Relaxed structures from a DFT study of these cases:
- MoO2Cl2 adsorbed on a full inhibitor layer of butanethiol (bound by BuSH → C4H9S* + ½ H2; 5.0 per nm²) on Mo(110), with half a layer of O in threefold hollows (2×1)
- the reaction MoO2Cl2 → MoO2Cl* + Cl* at a full inhibitor layer of butanethiol (bound by BuSH → C4H9S* + ½ H2; 5.0 per nm²) on Mo(110), with half a layer of O in threefold hollows (2×1)
- the reaction [C4H9S]* + MoO2Cl2 → Cl* + [C4H9S]MoO2Cl at a full inhibitor layer of butanethiol (bound by BuSH → C4H9S* + ½ H2; 5.0 per nm²) on Mo(110), with half a layer of O in threefold hollows (2×1)
- MoO2Cl2 adsorbed on a full inhibitor layer of butanethiol (bound by BuSH → C4H9S* + ½ H2; 5.0 per nm²), less one molecule per cell, on Mo(110), with half a layer of O in threefold hollows (2×1)
- the reaction [C4H9S]* + MoO2Cl2 → Cl* + [C4H9S]MoO2Cl at a full inhibitor layer of butanethiol (bound by BuSH → C4H9S* + ½ H2; 5.0 per nm²), less one molecule per cell, on Mo(110), with half a layer of O in threefold hollows (2×1)
- the reaction MoO2Cl2 → MoO2Cl* + Cl* at a full inhibitor layer of butanethiol (bound by BuSH → C4H9S* + ½ H2; 5.0 per nm²), less one molecule per cell, on Mo(110), with half a layer of O in threefold hollows (2×1)
- the reaction MoO2Cl2 → MoOCl2* + O* at a full inhibitor layer of butanethiol (bound by BuSH → C4H9S* + ½ H2; 5.0 per nm²), less one molecule per cell, on Mo(110), with half a layer of O in threefold hollows (2×1)

They can include metastable forms and reference structures, such as a clean host or a free molecule. Learned potentials proposed many of the starting structures, and made any amorphous part.

A slab (C36Cl2H81Mo105O15S9), relaxed in r2SCAN+rVV10 with the first 52 atoms held:
248
Lattice="13.7045 0 0 -5.4097 13.2607 0 0 0 30" pbc="T T F"
Mo 2.164 0.51 6
Mo 9.016 0.51 6
Mo -0.361 1.53 6
Mo 6.492 1.53 6
Mo 3.967 2.55 6
Mo 10.819 2.55 6
Mo 1.443 3.57 6
Mo 8.295 3.57 6
Mo -1.082 4.59 6
Mo 5.77 4.59 6
Mo 3.246 5.61 6
Mo 10.098 5.61 6
Mo 0.721 6.63 6
Mo 7.573 6.63 6
Mo -1.803 7.65 6
Mo 5.049 7.65 6
Mo 2.525 8.671 6
Mo 9.377 8.671 6
Mo 0 9.691 6
Mo 6.852 9.691 6
Mo -2.525 10.711 6
Mo 4.328 10.711 6
Mo 1.803 11.731 6
Mo 8.655 11.731 6
Mo -0.721 12.751 6
Mo 6.131 12.751 6
Mo 0 0 8.223
Mo 6.852 0 8.223
Mo 4.328 1.02 8.223
Mo 11.18 1.02 8.223
Mo 1.803 2.04 8.223
Mo 8.655 2.04 8.223
Mo -0.721 3.06 8.223
Mo 6.131 3.06 8.223
Mo 3.606 4.08 8.223
Mo 10.459 4.08 8.223
Mo 1.082 5.1 8.223
Mo 7.934 5.1 8.223
Mo -1.443 6.12 8.223
Mo 5.41 6.12 8.223
Mo 2.885 7.14 8.223
Mo 9.737 7.14 8.223
Mo 0.361 8.161 8.223
Mo 7.213 8.161 8.223
Mo -2.164 9.181 8.223
Mo 4.688 9.181 8.223
Mo 2.164 10.201 8.223
Mo 9.016 10.201 8.223
Mo -0.361 11.221 8.223
Mo 6.492 11.221 8.223
Mo -2.885 12.241 8.223
Mo 3.967 12.241 8.223
Mo 2.186 0.503 10.397
Mo -0.373 1.561 10.386
Mo 8.29 3.534 10.435
Mo 1.471 3.57 10.414
Mo 5.765 4.567 10.429
Mo 3.279 5.631 10.411
Mo 0.735 6.645 10.414
Mo 7.582 6.564 10.412
Mo -1.802 7.629 10.439
Mo 9.404 8.658 10.42
Mo -2.538 10.721 10.45
Mo 8.68 11.702 10.434
Mo -0.733 12.741 10.448
Mo 9.046 0.515 10.508
Mo 6.491 1.526 10.494
Mo 3.986 2.545 10.454
Mo 10.819 2.549 10.477
Mo -1.054 4.602 10.476
Mo 10.139 5.592 10.482
Mo 5.098 7.656 10.473
Mo 2.587 8.688 10.487
Mo 0.027 9.701 10.483
Mo 6.876 9.673 10.456
Mo 4.365 10.719 10.492
Mo 1.815 11.724 10.463
Mo 6.154 12.783 10.451
Mo 0.15 0.171 12.562
Mo 1.775 2.085 12.586
Mo -0.685 3.228 12.62
Mo 3.649 4.098 12.614
Mo 7.901 5.084 12.575
Mo 1.269 5.235 12.645
Mo 9.785 7.124 12.616
Mo 2.925 7.245 12.621
Mo 7.426 7.967 12.6
Mo 0.419 8.26 12.588
Mo 6.83 0.002 12.685
Mo 4.253 0.956 12.718
Mo 10.479 4.118 12.707
Mo 5.376 6.114 12.718
Mo -2.175 9.118 12.672
Mo 8.922 10.095 12.723
Mo -0.336 11.217 12.683
Mo 6.576 11.47 12.688
Mo -2.89 12.174 12.708
Mo 4.032 12.363 12.656
Mo 8.754 2.098 12.767
Mo 6.181 3.103 12.758
Mo 4.91 9.321 12.806
Mo 11.386 1.118 12.872
Mo -1.207 6.215 12.878
Mo 2.41 10.293 12.9
O 0.998 3.555 13.737
O 8.396 11.844 13.742
O 8.416 0.405 13.814
O 5.878 1.413 13.818
O 3.291 2.427 13.792
O 4.497 7.572 13.819
O 1.939 8.537 13.839
O -0.591 9.556 13.805
O -1.645 4.479 13.877
O 7.032 6.423 13.941
O -3.17 10.453 13.86
O 9.383 5.484 13.953
O 5.568 12.671 13.953
S 6.932 9.598 14.282
S -2.422 7.524 14.497
S 1.161 11.568 14.505
S -0.501 1.347 14.579
S 4.839 4.57 14.567
S 10.271 2.304 14.703
S 0.513 6.263 14.738
S -1.679 12.82 14.696
Cl 7.532 3.392 14.93
S 3.925 10.29 14.865
H -3.845 12.582 15.648
H 2.747 4.104 15.679
Mo 8.407 5.858 15.671
H 8.506 1.055 15.773
H 0.349 4.105 15.817
O 8.741 7.511 15.825
H 2.652 8.46 15.834
H 2.192 0.97 15.919
H 4.378 8.193 15.93
H -0.87 8.494 15.945
H 6.41 13.18 15.941
C 3.76 4.291 16.038
H -2.417 9.371 15.958
C -2.976 13.163 15.956
C 12.779 0.409 16.096
C 9.489 1.358 16.121
H -1.096 5.076 16.079
C -0.004 5.106 16.075
C -1.951 8.386 16.055
C 3.597 8.938 16.093
C 6.867 9.584 16.122
H -0.455 10.792 16.065
C 0.624 10.922 16.139
H 10.083 0.451 16.231
H 4.184 2.211 16.235
H 1.095 9.94 16.229
H 9.008 9.853 16.16
H 8.124 12.894 16.177
H 6.005 10.213 16.346
H 6.646 8.55 16.395
H 3.804 5.234 16.587
O 9.551 5.124 16.681
C 4.305 3.116 16.837
C 8.141 10.101 16.774
H 8.085 11.189 16.825
H 5.38 3.248 16.996
H 12.224 2.251 17.059
Cl 6.565 5.854 17.131
H 0.569 12.857 17.053
H 8.877 3.108 17.2
H -2.205 11.647 17.246
C 1.018 11.876 17.248
H 2.102 12.034 17.238
C 12.816 1.356 17.281
H -1.936 6.659 17.346
C -2.333 7.675 17.335
C -2.459 12.712 17.311
H 0.139 1.71 17.42
C 9.385 2.167 17.396
C 0.562 5.616 17.389
H 1.655 5.554 17.375
H 10.289 7.585 17.402
H 0.323 6.68 17.505
C 3.605 9.436 17.526
H -1.527 13.239 17.541
H 4.509 10.016 17.74
H 2.769 10.113 17.703
H 10.366 2.439 17.791
H 7.587 1.199 18.044
H 2.522 3.009 18.055
H 8.47 8.453 18.108
C 3.611 2.981 18.193
H 2.633 7.658 18.248
C 8.324 9.534 18.182
H -4.372 12.369 18.213
H 4.383 7.605 18.348
H 11.26 0.426 18.431
C 8.584 1.407 18.448
C -3.454 12.914 18.446
H 1.682 0.711 18.507
H 0.293 3.792 18.495
C 3.516 8.26 18.498
C -1.812 8.449 18.542
H -0.715 8.459 18.533
H -2.12 9.498 18.456
H 9.041 0.429 18.644
C 12.311 0.699 18.561
H 3.841 1.992 18.606
C 0.022 4.848 18.589
H -1.075 4.877 18.573
H 9.247 9.95 18.6
H -0.52 11.237 18.603
C 0.566 11.35 18.608
H 7.438 13.021 18.724
H 6.267 9.27 18.81
H 0.967 10.341 18.758
H 3.801 5.053 18.854
C 7.16 9.813 19.124
C 4.043 4.044 19.197
H 6.91 10.878 19.156
H 5.123 4.007 19.352
H 6.013 0 19.632
H 11.953 2.546 19.645
H 7.997 3.171 19.552
C 8.461 2.199 19.742
C 12.47 1.593 19.784
H -2.67 11.387 19.779
C 0.982 12.244 19.766
H 2.07 12.308 19.845
C -2.916 12.452 19.793
C 0.544 5.401 19.908
H -2.065 6.817 19.947
C -2.324 7.874 19.855
H 10.292 7.949 19.911
H -0.181 1.816 19.97
H 1.633 5.335 19.954
H 0.275 6.454 20.025
C 3.44 8.7 19.954
H 2.556 9.317 20.135
H 7.392 9.493 20.141
H -2.006 12.996 20.061
H 9.443 2.384 20.183
H 3.556 3.896 20.163
H 4.316 9.291 20.233
H 7.854 1.673 20.482
H 3.39 7.841 20.627
H -3.647 12.613 20.587
H 12.065 1.118 20.679
H -1.903 8.398 20.715
H 0.598 11.866 20.716
H 0.138 4.856 20.763

A slab (C36Cl2H81Mo105O15S9), relaxed in r2SCAN+rVV10 with the first 52 atoms held:
248
Lattice="13.7045 0 0 -5.4097 13.2607 0 0 0 30" pbc="T T F"
Mo 2.164 0.51 6
Mo 9.016 0.51 6
Mo -0.361 1.53 6
Mo 6.492 1.53 6
Mo 3.967 2.55 6
Mo 10.819 2.55 6
Mo 1.443 3.57 6
Mo 8.295 3.57 6
Mo -1.082 4.59 6
Mo 5.77 4.59 6
Mo 3.246 5.61 6
Mo 10.098 5.61 6
Mo 0.721 6.63 6
Mo 7.573 6.63 6
Mo -1.803 7.65 6
Mo 5.049 7.65 6
Mo 2.525 8.671 6
Mo 9.377 8.671 6
Mo 0 9.691 6
Mo 6.852 9.691 6
Mo -2.525 10.711 6
Mo 4.328 10.711 6
Mo 1.803 11.731 6
Mo 8.655 11.731 6
Mo -0.721 12.751 6
Mo 6.131 12.751 6
Mo 0 0 8.223
Mo 6.852 0 8.223
Mo 4.328 1.02 8.223
Mo 11.18 1.02 8.223
Mo 1.803 2.04 8.223
Mo 8.655 2.04 8.223
Mo -0.721 3.06 8.223
Mo 6.131 3.06 8.223
Mo 3.606 4.08 8.223
Mo 10.459 4.08 8.223
Mo 1.082 5.1 8.223
Mo 7.934 5.1 8.223
Mo -1.443 6.12 8.223
Mo 5.41 6.12 8.223
Mo 2.885 7.14 8.223
Mo 9.737 7.14 8.223
Mo 0.361 8.161 8.223
Mo 7.213 8.161 8.223
Mo -2.164 9.181 8.223
Mo 4.688 9.181 8.223
Mo 2.164 10.201 8.223
Mo 9.016 10.201 8.223
Mo -0.361 11.221 8.223
Mo 6.492 11.221 8.223
Mo -2.885 12.241 8.223
Mo 3.967 12.241 8.223
Mo 2.185 0.5 10.404
Mo -0.369 1.569 10.376
Mo 3.976 2.544 10.44
Mo 8.292 3.538 10.424
Mo 1.486 3.58 10.418
Mo 5.754 4.575 10.439
Mo 3.293 5.634 10.43
Mo 0.742 6.644 10.421
Mo 7.572 6.572 10.41
Mo -1.798 7.62 10.433
Mo 9.397 8.653 10.42
Mo 8.68 11.703 10.433
Mo 9.044 0.513 10.51
Mo 6.486 1.527 10.463
Mo 10.812 2.55 10.47
Mo -1.051 4.601 10.472
Mo 10.127 5.587 10.483
Mo 5.104 7.663 10.476
Mo 2.593 8.691 10.493
Mo 0.03 9.694 10.476
Mo 6.88 9.681 10.461
Mo -2.548 10.719 10.459
Mo 4.37 10.725 10.494
Mo 1.811 11.728 10.466
Mo -0.744 12.733 10.451
Mo 6.158 12.784 10.453
Mo 0.123 0.243 12.554
Mo 1.791 2.114 12.579
Mo 6.157 3.009 12.607
Mo -0.685 3.235 12.601
Mo 7.891 5.034 12.631
Mo 9.776 7.096 12.613
Mo 2.943 7.253 12.636
Mo 7.414 7.929 12.616
Mo 0.429 8.246 12.591
Mo -0.368 11.185 12.639
Mo 4.222 0.888 12.731
Mo 3.663 4.136 12.714
Mo 10.489 4.115 12.686
Mo 1.279 5.236 12.659
Mo -2.173 9.096 12.657
Mo 8.939 10.052 12.72
Mo 6.614 11.488 12.68
Mo 4.038 12.359 12.658
Mo 1.417 13.239 12.692
Mo 8.746 2.08 12.766
Mo 5.367 6.08 12.791
Mo 4.925 9.338 12.805
Mo -3.011 12.2 12.787
Mo 11.369 1.129 12.877
Mo -1.208 6.21 12.872
Mo 2.395 10.297 12.886
O 0.987 3.543 13.745
O 8.563 11.869 13.688
O 8.41 0.392 13.826
O 5.841 1.412 13.785
O 3.339 2.439 13.773
O 4.505 7.612 13.843
O 1.943 8.54 13.844
O -0.601 9.544 13.792
O -1.648 4.47 13.861
O 9.409 5.475 13.948
O -3.152 10.385 13.86
O 5.574 12.675 13.942
O 7.051 6.416 13.989
S 6.953 9.605 14.273
S -2.424 7.517 14.499
S 1.094 11.578 14.452
S 13.163 1.317 14.616
S 10.244 2.324 14.688
S 0.458 6.259 14.743
Cl 7.447 3.452 14.757
S 4.705 4.768 14.769
S 3.912 10.366 14.827
S -1.83 12.938 14.804
H 2.96 1.781 15.71
H 2.671 5.689 15.745
Mo 8.452 5.824 15.688
H 1.601 0.666 15.751
H 0.286 4.108 15.827
H 8.482 1.186 15.861
O 8.805 7.468 15.862
H -0.847 8.476 15.933
H 2.551 8.643 15.862
H -2.351 9.425 15.88
H 8.236 12.684 15.949
H 6.499 12.968 15.916
C 12.877 0.191 16.043
H 10.017 0.362 16.026
C 2.66 0.767 15.968
H -1.205 5.031 15.982
H 4.263 8.305 15.974
C -1.935 8.425 16.033
C 9.531 1.336 16.106
C -0.119 5.096 16.06
C 3.63 5.356 16.135
C 3.516 9.088 16.108
C 6.814 9.465 16.104
H -0.491 10.993 16.114
C 0.592 11.109 16.15
H 6.633 8.405 16.295
H 8.936 9.835 16.273
H 5.916 10.034 16.332
H 1.053 10.134 16.327
H 4.157 6.215 16.55
O 9.592 5.012 16.647
C 8.023 10.003 16.85
H 0.57 13.119 16.888
H 4.304 3.486 16.985
H 2.567 3.696 17.021
H 7.906 11.081 16.957
H 2.11 12.309 17.096
C 3.516 4.225 17.168
Cl 6.697 5.788 17.232
C 1.025 12.159 17.153
C 12.982 0.999 17.324
H 12.318 1.866 17.257
C -2.369 7.794 17.338
C 2.954 0.454 17.422
H 0.289 1.409 17.42
H 10.353 2.886 17.392
H 7.855 3.118 17.399
C 0.311 5.599 17.426
H -2.082 6.742 17.378
H 10.251 7.818 17.414
C 9.701 2.012 17.467
H 1.397 5.599 17.508
C 3.542 9.651 17.517
H -2.376 11.564 17.455
H -3.987 12.217 17.534
H 4.029 0.542 17.621
H 0.002 6.641 17.557
H 2.793 10.435 17.632
H 4.503 10.127 17.736
C -2.97 12.366 17.907
H 2.481 1.246 18.017
C 8.372 2.44 18.08
H 8.381 8.311 18.126
H 10.191 1.312 18.151
H 7.728 1.56 18.183
C 8.166 9.376 18.237
H 2.318 8.069 18.31
H 0.01 3.703 18.398
H -1.385 4.758 18.445
H 4.037 7.761 18.42
H -1.985 9.618 18.419
C -0.292 4.747 18.541
C -1.773 8.548 18.525
H -0.679 8.457 18.52
C 3.28 8.545 18.539
H 6.234 13.011 18.459
C 12.638 0.199 18.577
C 3.642 4.696 18.615
H -0.471 11.626 18.591
C 0.614 11.739 18.561
H 6.105 8.949 18.744
H 9.039 9.829 18.718
H 7.924 12.622 18.689
H 4.63 5.141 18.754
H 2.921 5.494 18.821
H 1.018 10.743 18.772
C 6.942 9.534 19.128
H 6.623 10.577 19.199
H 9.157 4.027 19.315
H 4.18 2.762 19.428
C 8.552 3.122 19.426
C -2.96 12.265 19.427
H 6.05 0.448 19.473
H 2.454 3.114 19.513
C 3.45 3.557 19.606
C 1.066 12.715 19.637
H 2.154 12.821 19.64
C 12.675 1.068 19.828
H 11.96 1.891 19.751
C -2.34 8.044 19.847
H -3.243 11.27 19.778
H -1.973 12.492 19.836
H 7.593 3.416 19.857
C 0.116 5.216 19.932
H -2.215 6.964 19.94
H 10.295 8.252 19.913
H -3.66 12.982 19.863
H -0.038 1.509 19.965
C 3.284 9.048 19.976
H 9.055 2.465 20.142
H 1.184 5.076 20.101
H -0.1 6.278 20.068
H 7.147 9.176 20.139
H 2.522 9.814 20.131
H 4.25 9.489 20.233
H 3.569 3.896 20.637
H 0.76 12.381 20.631
H 12.437 0.494 20.725
H -0.417 4.666 20.711
H 3.089 8.236 20.681
H -1.851 8.516 20.702

A slab (C36H81Mo104O13S9), relaxed in r2SCAN+rVV10 with the first 52 atoms held:
243
Lattice="13.7045 0 0 -5.4097 13.2607 0 0 0 27.5" pbc="T T F"
Mo 2.164 0.51 6
Mo 9.016 0.51 6
Mo -0.361 1.53 6
Mo 6.492 1.53 6
Mo 3.967 2.55 6
Mo 10.819 2.55 6
Mo 1.443 3.57 6
Mo 8.295 3.57 6
Mo -1.082 4.59 6
Mo 5.77 4.59 6
Mo 3.246 5.61 6
Mo 10.098 5.61 6
Mo 0.721 6.63 6
Mo 7.573 6.63 6
Mo -1.803 7.65 6
Mo 5.049 7.65 6
Mo 2.525 8.671 6
Mo 9.377 8.671 6
Mo 0 9.691 6
Mo 6.852 9.691 6
Mo -2.525 10.711 6
Mo 4.328 10.711 6
Mo 1.803 11.731 6
Mo 8.655 11.731 6
Mo -0.721 12.751 6
Mo 6.131 12.751 6
Mo 0 0 8.223
Mo 6.852 0 8.223
Mo 4.328 1.02 8.223
Mo 11.18 1.02 8.223
Mo 1.803 2.04 8.223
Mo 8.655 2.04 8.223
Mo -0.721 3.06 8.223
Mo 6.131 3.06 8.223
Mo 3.606 4.08 8.223
Mo 10.459 4.08 8.223
Mo 1.082 5.1 8.223
Mo 7.934 5.1 8.223
Mo -1.443 6.12 8.223
Mo 5.41 6.12 8.223
Mo 2.885 7.14 8.223
Mo 9.737 7.14 8.223
Mo 0.361 8.161 8.223
Mo 7.213 8.161 8.223
Mo -2.164 9.181 8.223
Mo 4.688 9.181 8.223
Mo 2.164 10.201 8.223
Mo 9.016 10.201 8.223
Mo -0.361 11.221 8.223
Mo 6.492 11.221 8.223
Mo -2.885 12.241 8.223
Mo 3.967 12.241 8.223
Mo 2.196 0.503 10.425
Mo -0.36 1.546 10.402
Mo 8.309 3.548 10.403
Mo 1.481 3.569 10.433
Mo 5.77 4.58 10.418
Mo 3.287 5.631 10.431
Mo 0.74 6.634 10.433
Mo 7.586 6.577 10.413
Mo -1.795 7.626 10.446
Mo 9.406 8.659 10.414
Mo 6.864 9.686 10.424
Mo 8.695 11.71 10.441
Mo 9.04 0.504 10.487
Mo 6.487 1.534 10.452
Mo 10.825 2.542 10.46
Mo 3.983 2.559 10.468
Mo -1.048 4.592 10.489
Mo 10.139 5.605 10.475
Mo 5.081 7.673 10.451
Mo 2.582 8.684 10.499
Mo 0.021 9.691 10.477
Mo -2.535 10.719 10.45
Mo 4.339 10.708 10.482
Mo 1.803 11.724 10.457
Mo -0.729 12.755 10.459
Mo 6.162 12.761 10.48
Mo 0.13 0.171 12.617
Mo 1.783 2.105 12.607
Mo 6.273 3.056 12.646
Mo -0.697 3.206 12.625
Mo 7.903 5.094 12.603
Mo 9.761 7.129 12.628
Mo 2.927 7.225 12.65
Mo 7.379 8.113 12.569
Mo 0.41 8.25 12.604
Mo -0.371 11.186 12.644
Mo 6.547 11.373 12.637
Mo 4.017 12.325 12.634
Mo 8.682 2.048 12.659
Mo 3.694 4.122 12.677
Mo 10.459 4.106 12.694
Mo 1.284 5.199 12.685
Mo 5.413 6.16 12.712
Mo -2.197 9.117 12.689
Mo 8.976 10.14 12.695
Mo 1.41 13.231 12.718
Mo 4.273 0.993 12.76
Mo 11.365 1.143 12.848
Mo -2.852 12.22 12.759
Mo -1.24 6.21 12.872
Mo 4.919 9.242 12.871
Mo 2.372 10.292 12.885
O 8.289 11.786 13.726
O 8.43 0.404 13.809
O 5.951 1.477 13.836
O 3.32 2.496 13.818
O 0.95 3.503 13.782
O 9.432 5.47 13.8
O 7.094 6.532 13.806
O 1.933 8.52 13.844
O -0.615 9.542 13.819
O -1.649 4.484 13.863
O 4.483 7.523 13.916
O -3.162 10.5 13.879
O 5.56 12.635 13.86
S 1.089 11.586 14.448
S 5.188 4.552 14.516
S -2.498 7.514 14.544
S 6.926 9.45 14.49
S 10.086 2.453 14.565
S 13.047 1.269 14.665
S 0.48 6.251 14.75
S 3.897 10.357 14.832
S -1.775 12.977 14.815
H 2.362 1.588 15.583
H 1.427 0.086 15.658
H 8.245 1.561 15.826
H 0.319 4.08 15.795
C 2.39 0.539 15.883
H 8.602 4.635 15.925
H 3.589 5.727 15.868
H 7.462 7.625 15.948
H 3.909 8.22 15.92
H 2.305 8.897 15.917
H 6.136 13.055 15.858
H -0.92 8.481 16.007
H -2.437 9.409 15.969
H 7.809 12.549 16.008
C 12.554 0.156 16.055
C 9.243 1.885 16.119
H -1.132 5.042 16.064
C -0.041 5.074 16.068
C 4.449 5.099 16.115
C -2.009 8.407 16.071
C 6.992 8.595 16.131
C 3.35 9.139 16.109
C 0.694 11.386 16.227
H -0.392 11.302 16.279
H 9.814 1.011 16.438
H 5.962 8.44 16.458
H 1.151 10.447 16.54
H 6.204 0.235 16.554
H 7.277 3.692 16.584
H 5.227 5.732 16.555
H 8.772 9.678 16.592
H 3.113 3.54 16.759
C 8.259 4.117 16.829
H 2.31 12.655 16.836
H 4.808 3.114 16.886
C 4.097 3.936 17.031
C 1.227 12.585 16.986
C 7.797 9.494 17.059
H 7.303 10.471 17.126
C 9.214 2.979 17.166
H 12.028 1.813 17.312
H 10.224 3.375 17.332
H -2.099 6.644 17.295
H 10.138 7.597 17.297
C -2.476 7.671 17.309
C 2.714 0.377 17.358
C 12.66 0.918 17.36
C 0.515 5.55 17.399
H 1.61 5.575 17.358
H 3.762 0.636 17.548
H -0.021 1.285 17.499
C 3.563 9.663 17.517
H -2.308 11.522 17.506
H -4.003 11.949 17.549
H 0.198 6.583 17.59
H 7.432 5.911 17.738
H 4.623 9.87 17.698
H 3.046 10.619 17.651
H 2.12 1.119 17.908
C -3.014 12.254 17.914
C 8.127 5.104 17.979
H 8.903 2.514 18.111
H 9.094 5.558 18.216
H 1.999 8.405 18.285
H 0.417 3.639 18.385
H 3.597 7.714 18.43
H 8.42 7.925 18.399
H 5.835 12.935 18.404
C 4.122 4.376 18.494
C 3.039 8.652 18.537
C 8 8.931 18.466
C 0.906 12.508 18.473
C 12.255 0.074 18.565
H -1.032 4.603 18.555
C 0.064 4.663 18.555
H 3.481 5.255 18.62
C -2.01 8.369 18.584
H -0.916 8.457 18.563
H -2.395 9.393 18.597
H -0.18 12.485 18.604
H 7.508 12.465 18.64
H 5.138 4.707 18.738
H 6.572 1.371 18.821
H 7.765 4.611 18.887
H 5.973 8.247 18.867
H 1.282 11.564 18.883
H 8.753 9.545 18.971
C 6.913 0.42 19.24
H 8.005 0.407 19.177
H 4.315 2.39 19.345
H 2.657 2.982 19.277
C 6.736 8.892 19.311
H 6.307 9.893 19.414
C -3.001 12.223 19.436
C 3.692 3.28 19.459
H 11.607 1.721 19.815
H -2.086 6.598 19.831
C -2.445 7.63 19.842
H -3.205 11.224 19.829
H -2.035 12.544 19.835
H -3.759 12.899 19.84
C 12.298 0.875 19.86
C 0.554 5.172 19.905
H 1.645 5.193 19.944
H 10.171 7.599 19.924
H -0.405 1.281 20.032
C 3.114 9.141 19.976
H 0.202 6.19 20.088
H 2.527 10.054 20.111
H 6.637 0.398 20.296
H 6.943 8.512 20.313
H 4.142 9.365 20.266
H 3.765 3.611 20.497
H 12.03 0.266 20.725
H 0.204 4.542 20.725
H -2.055 8.107 20.744
H 2.726 8.393 20.671
